With hybrid DFT (HSE06), we obtain for barium strontium manganese oxide (Ba2SrMn2O8) (R-3m) (under biaxial strain of +1.5% in the (0001) plane, other dimensions fixed) a nearest-neighbor distance averaged over all atoms of 1.881 Å, a d_min(Ba–first shell) of 2.521 Å and a distance from Ba to its farthest first-shell neighbor of 2.956 Å. With DFT (r2SCAN), we obtain for tantalum vanadium tungsten carbide (TaV2W3C3) (P3m1) (at the lattice parameters of TaNb2W3C3) a nearest-neighbor distance averaged over all atoms of 2.127 Å and a ⟨dNN⟩ (V site, 3-fold coordination) of 2.083 Å. With hybrid DFT (HSE06), we obtain for PbZn4S2Se3 (R3m) (at the lattice parameters of HgZn4S2Se3) a nearest-neighbor distance averaged over all atoms of 2.406 Å and a ⟨dNN⟩ (Pb site, 4-fold coordination) of 2.778 Å. Calculations on intermetallic MgAg2Zn3 (P6/mmm) (at the lattice parameters of MgPd2Zn3) with DFT (r2SCAN) yield a nearest-neighbor distance averaged over all atoms of 2.625 Å and a ⟨dNN⟩ (Ag site, 6-fold coordination) of 2.596 Å. With DFT (r2SCAN), we obtain for cesium lithium thallium chloride (Cs2LiTlCl6) (Fm-3m) (under biaxial strain of +1.5% in the (001) plane, other dimensions fixed) a nearest-neighbor distance averaged over all atoms of 2.832 Å, a d_min(Li–first shell) of 2.600 Å and a distance from Li to its farthest first-shell neighbor of 2.683 Å. With DFT (r2SCAN), we obtain for B6P2AsSb3 (P3m1) (under biaxial strain of -2.4% in the (10-10) plane, other dimensions fixed) a nearest-neighbor distance averaged over all atoms of 2.045 Å, a d_min(B–first shell) of 1.920 Å and a distance from B to its farthest first-shell neighbor of 2.244 Å. With DFT (r2SCAN), we obtain for AlSb (F-43m) (+2% biaxial strain in the (111) plane, other dimensions held) a nearest-neighbor distance averaged over all atoms of 2.697 Å, a d_min(Sb–first shell) of 2.697 Å and a distance from Sb to its farthest first-shell neighbor of 2.719 Å. With DFT (r2SCAN), we obtain for RbSbO2 (C2/c) (at the lattice parameters of CsSbO2) a nearest-neighbor distance averaged over all atoms of 2.222 Å and a ⟨dNN⟩ (Rb site, 6-fold coordination) of 3.209 Å. With hybrid DFT (HSE06), we obtain for Cd2SnGeP4 (I-4) (under biaxial strain of +3.6% in the (100) plane, other dimensions fixed) a nearest-neighbor distance averaged over all atoms of 2.475 Å, a d_min(Sn–first shell) of 2.565 Å and a distance from Sn to its farthest first-shell neighbor of 2.573 Å. Calculations on intermetallic AuCu2Al (Pmmm) (at the lattice parameters of AuCu2Zn) with DFT (r2SCAN) yield a nearest-neighbor distance averaged over all atoms of 2.591 Å and a ⟨dNN⟩ (Al site, 12-fold coordination) of 2.644 Å. With DFT (r2SCAN), we obtain for In2AlP2Sb (P3m1) (at the lattice parameters of In2AlP2As) a nearest-neighbor distance averaged over all atoms of 2.447 Å and a ⟨dNN⟩ (Sb site, 4-fold coordination) of 2.605 Å. With r2SCAN+rVV10, we obtain for ZrHf2SSe5 (P3m1) (uniaxial [11-20] strain of -1.5%, laterally clamped) a nearest-neighbor distance averaged over all atoms of 2.638 Å, a d_min(Se–first shell) of 2.657 Å and a distance from Se to its farthest first-shell neighbor of 2.701 Å. Calculations on Heusler TiCo2Ge (at the lattice parameters of TiCo2Si) with DFT (r2SCAN) yield a nearest-neighbor distance averaged over all atoms of 2.474 Å and a ⟨dNN⟩ (Ge site, 8-fold coordination) of 2.474 Å. Calculations on CuInTe2 (I-42d) (+1.8% shear strain between [110] and [001]) with DFT (r2SCAN) yield a nearest-neighbor distance averaged over all atoms of 2.641 Å, a d_min(In–first shell) of 2.820 Å and a distance from In to its farthest first-shell neighbor of 2.833 Å. Calculations on intermetallic PtRh3 (P4/mmm) (at the lattice parameters of PtAu3) with DFT (r2SCAN) yield a nearest-neighbor distance averaged over all atoms of 2.829 Å and a ⟨dNN⟩ (Rh site, 12-fold coordination) of 2.866 Å. With DFT-PBEsol, we obtain for silver tin phosphide (AgSn2P3) (Cc) (at the lattice parameters of AgSn2As3) a nearest-neighbor distance averaged over all atoms of 2.559 Å and a ⟨dNN⟩ (P site, 4-fold coordination) of 2.611 Å.